Calculated properties

According to RPBE, an ordered alloy with Si on 1 of 16 Mo sites in Mo (Im-3m) (neutral Mo15Si cell of symmetry Pm-3m, in tension along [100], other stresses relaxed) (remark: not checked against measurements; earlier instabilities weren't tested) has an ideal tensile strength (first maximum of the true stress) of 22.8 GPa, an engineering strain corresponding to the ideal tensile strength of 12.5 % and a Δσ_ideal/σ_ideal(pure host) of -16.9 %.

According to DFT-PBEsol, Co substituting for Cu at the Σ5 (310)[001] symmetric tilt grain boundary in fcc Cu (one Co atom per 0.20 nm² of boundary, pulled along its normal at 0 K with the lateral lattice held, 40-site bicrystal 3.6 Å across at its narrowest with boundaries 12 Å apart) (remark: not checked against measurements; usually a few % past an instability) has an ideal tensile strength (ITS, max. normal stress) of 20.6 GPa.

According to DFT-PBEsol, aluminum nitride (F-43m, #216) (under [111] uniaxial tensile stress) (remark: the same calculation in r2SCAN missed its lab check) has an ideal tensile strength (first maximum of the true stress) of 41.6 GPa.

According to RPBE, the Σ5 (310)[001] symmetric tilt grain boundary in CsCl-type NiAl (112-site bicrystal supercell, smallest width 5.7 Å, 13 Å between boundaries, stretched along the boundary normal at 0 K with lateral dimensions fixed, 450 eV energy cutoff) (remark: not checked against measurements; usually a few % past an instability) has an ideal tensile strength (ITS, max. normal stress) of 17.5 GPa.

At the RPBE level, the Σ11 (113)[1-10] symmetric tilt grain boundary in fluorite NiSi2 (42-site bicrystal supercell, smallest width 3.8 Å, 12 Å between boundaries, stretched along the boundary normal at 0 K with lateral dimensions fixed, 450 eV energy cutoff) (remark: not checked against measurements; a rearranged structure's, as it gave way in part first, so it may depend much on the loading steps; usually a few % past an instability) shows an ideal tensile strength (ITS, max. normal stress) of 16.2 GPa.

According to RPBE, Ge (P63/mmc) (hexagonal-diamond structure, in tension along [10-10], other stresses relaxed) (remark: the same calculation in r2SCAN missed its lab check) has an ideal tensile strength (first maximum of the true stress) of 11.3 GPa.

According to DFT-PBEsol, ruthenium (Fm-3m, #225) (relaxed [100] tensile loading at a fixed hydrostatic pressure of 8 GPa, with the pressurized crystal as the stress and strain reference) (remark: not checked against measurements; in r2SCAN an instability sets in before the peak) has an ideal tensile strength (first maximum of the true stress) of 56.9 GPa and an engineering strain corresponding to the ideal tensile strength of 27.5 %.

According to RPBE, a periodically ordered alloy containing 1 Ir_Ti per 8 Ti lattice sites in titanium nitride (Fm-3m, #225) (neutral Ti7IrN8 cell of symmetry Fm-3m, in tension along [100], other stresses relaxed) (remark: not checked against measurements; earlier instabilities weren't tested; the pure host has one before its peak) has an ideal tensile strength (first maximum of the true stress) of 19.8 GPa, an engineering strain corresponding to the ideal tensile strength of 22.5 % and a Δσ_ideal/σ_ideal(pure host) of -30.1 %.

According to DFT-PBEsol, scandium nitride (Fm-3m, #225) (under [110] uniaxial tensile stress) (remark: the same calculation in r2SCAN missed its lab check; in r2SCAN an instability sets in before the peak) has an ideal tensile strength (first maximum of the true stress) of 47.9 GPa.